DFT results

Crystal & Space group & System & Functional & Remark & Result \\
\hline
Cu₂S₂Se₂SnZn & Pmn2₁ & (010) surface plane & DFT-r2SCAN & - & γ_surf 0.19 J/m2 \\
CsCrO3F & Cc & - & DFT-r2SCAN & - & volume per atom 19.6 Å3/atom \\
Mo₃Ta₅ & P4/mmm & - & Ziman's formula (on r2SCAN's electron-phonon coupling, with PBEsol's spin-orbit correction) & - & phonon-limited TCR at 300 K (r2SCAN, including any SOC correction) 0.362 % per K \\
C3S2 & Cmce & - & optB86b-vdW & - & volumetric mass density 1.61 g/cm3; energy above the convex hull of competing phases 651 meV/atom \\
Ba₂Cl₂Te & P3̄m1 & - & r2SCAN+rVV10 & - & r2SCAN-BTE κl ∥ a at 300 K 3.15 W/mK; b-axis lattice thermal conductivity at 300 K from the Boltzmann transport equation with r2SCAN 3.15 W/mK; c-axis κ_lat at 300 K from first-principles Boltzmann transport (r²SCAN) 3.43 W/mK; mean free path above which phonons carry half of the heat at 300 K (Boltzmann transport, r²SCAN) 24.9 nm; isotopically pure average lattice thermal conductivity at 300 K (r2SCAN, BTE) 3.28 W/mK; Γ_4ph/Γ_total of heat-carrying phonons at 300 K (r2SCAN, BTE) 9.7 % \\
Ga₂GeSe & I4̄2d & - & DFT-HSE06 & - & calculated bandgap 1.20 eV \\
Ag₂GeHgS₃Te & P1 & - & r2SCANh & - & calculated minimum direct band gap 1.32 eV; calculated band gap with SOC 1.28 eV; volumetric mass density 5.90 g/cm3; energy above the convex hull of competing phases 36 meV/atom \\
La5IrSe4 & I4/m & - & r2SCAN, with independent particles & - & imaginary part of the film's refractive index at 365 nm 1.09; film n at 365 nm 2.76 \\
Ba₃Ge₂N₂ & P2₁/m & - & DFT-r2SCAN & - & E_form -0.76 eV per atom \\
GaGeO3 & P-31m & - & PBEsol, with HSE06's band energies & - & acoustic phonon contribution to electron resistivity (to the nearest 5%) 5 %; electron momentum relaxation time 41 fs; μe (best axis, full e–ph matrix elements) 240 cm²/(V s); thermopower magnitude at an electron density of 10¹⁸ cm⁻³ from the same model 290 uV/K; m*_DOS (electrons, HSE06 bands) 0.30 mₑ; μn in the basal plane of a hexagonal, trigonal or tetragonal structure 240 cm²/(V s) \\
monoclinic O₇Pr₂Ti₂ & - & - & DFT-HSE06 & 4f levels left out & calculated minimum direct band gap 4.52 eV; calculated band gap with SOC 4.51 eV \\
Ba6YMn(BO3)6 & P-1 & - & Boltzmann equation in r2SCAN+U & without scattering by spins & ratio of maximum to minimum directional lattice thermal conductivity at 300 K from the Boltzmann transport equation with r2SCAN+U 1.15; lowest directional κL at 300 K (r2SCAN+U, phonon BTE) 2.09 W/mK; r2SCAN+U direction-averaged lattice thermal conductivity κL at 300 K 2.21 W/mK \\
Cu5S4 & I-42m & - & r2SCAN+rVV10 & - & magnetic moment 0.00 μB/atom \\
C₃₁Zr₃₂ & Pm3̄m & - & DFT-r2SCAN & - & average interband ε2 from 800 to 2500 nm 26.4; average 700–1350 nm optical absorption per particle volume for a small spherical nanoparticle in water 6.2 μm² per μm³; average 400–700 nm optical absorption per particle volume for a small spherical nanoparticle in water 15.5 μm² per μm³ \\
N₃Sc₂Zr & Immm & - & DFT-r2SCAN & - & spin polarization of the current (negative for minority spin) 0.00 %; ωp,min over all directions 5.21 eV; maximum directional plasma frequency ωp,max 5.73 eV; ρλ 14.1 10⁻¹⁶ Ω m²; (ρλ)_min (best transport axis) 13.2 10⁻¹⁶ Ω m²; ρλ along the worst axis 15.4 10⁻¹⁶ Ω m² \\
O₄TiV₂ & Fd3̄m & (310) surface plane & r2SCAN+U & - & γ_surf 1.67 J/m2 \\